First-principles data

Task: estimate the PBE+D3(BJ) result for ordered GaSe$_{0.75}$S$_{0.25}$ (P3m1, no. 156).
Answer: a 3.735 Å and unit cell dimension c 15.83 Å

Q: What does PW91 give for O$_{N}$ in Fe$_{3}$PdN (Pm$\bar{3}$m, no. 221) (O doping level: 25%)?
A: The average DOS within approximately ±0.4 eV of the Fermi level is 0.891 states/eV per atom, the spin polarisation in the vicinity of the Fermi level is -61.26 %, the net μ$_{spin}$ per cell is 32.08 Bohr magnetons and the maximum atom-resolved spin moment is 2.530 Bohr magnetons.

Q: What does SevenNet-0 (machine-learned potential) give for the (100) surface of BaMg2Pb2 (P4/nmm) (7.4 Å film)?
A: The surface formation energy is 0.38 J m⁻².

Q: What does PET-OMat-S (machine-learned potential) give for Si$_{Sn}$[0] in ordered Si$_{0.5}$Ge$_{0.25}$Sn$_{0.25}$ (P3m1, no. 156) (36 atoms per supercell, pure elements as reference)?
A: The formation energy E$_{f}$ is -0.27 eV.